Simulation summary

With PET-MAD-S 1.6 (machine-learned potential), we obtain for tetragonal Cs4CuAg3Po4 (I-42m) (remark: doubtful: the cell and its end members may not have kept one structure) a ΔH_mix relative to CsAgPo (P4/nmm) and CsCuPo (P4/nmm) of 6.444 meV/atom.